Computed values

Ti4CoSn (space group P4/mcc), (101)-oriented surface, 8.0-Å-thick slab / r2SCAN+rVV10 / surface energy γ 1.7 J/m2
CdHg4S2Se3 (space group Imm2), (100) surface, 4.3 Å film / r²SCAN / surface energy γ 0.2 J/m2
B4P3As (space group P3m1), (11-20)-oriented surface, 4.8-Å-thick slab / PET-MAD-S 1.6+D3(BJ) (machine-learned potential) / surface energy γ 1.9 J/m2
Nb8In (space group I4/mmm), (110)-oriented surface, 13.9-Å-thick slab / optB88-vdW (remark: doubtful: it includes the strain energy of another functional's geometry) / surface energy γ 2.6 J/m2
Ru3CoNiAl5 (space group P4mm), (110)-oriented surface, 6.3-Å-thick slab / GGA-PBEsol / surface energy γ 2.4 J/m2
Ti3S (space group Cmcm), (110)-oriented surface, 9.4-Å-thick slab / GGA-PBEsol / surface energy γ 2.3 J/m2
CaPtP (space group P6_3/mmc), (11-20)-oriented surface, 4.0-Å-thick slab / SevenNet-l3i5 (machine-learned potential) / surface energy γ 0.9 J/m2
Hf2TiC2 (space group C2/m), (001)-oriented surface, 11.7-Å-thick slab / r²SCAN / surface energy γ 2.2 J/m2
CaPtSi (space group P2_13), (001)-oriented surface, 9.5-Å-thick slab / r2SCAN+SOC (remark: doubtful: it includes the strain energy of another functional's geometry) / surface energy γ 1.4 J/m2
WPtAu (space group P4/nmm), (100) surface, 9.7 Å film / vdW-DF3-opt2 (remark: doubtful: it includes the strain energy of another functional's geometry) / surface energy γ 2.4 J/m2
hR24-WB3 (space group R-3m), (10-10)-oriented surface, 7.5-Å-thick slab / WC (remark: doubtful: it includes the strain energy of another functional's geometry) / surface energy γ 3.8 J/m2
NbV4Mn5 (space group P4/mmm), (101)-oriented surface, 11.3-Å-thick slab / r2SCAN+rVV10 (remark: doubtful: it includes the strain energy of another functional's geometry) / surface energy γ 3.9 J/m2